- the Σ9 (114)[1-10] symmetric tilt grain boundary in fcc Ag: GGA-PBEsol (remark: the same calculation in r2SCAN missed its lab check; a lower structure may exist; may depend on the cell's size) grain boundary energy 0.430 J/m²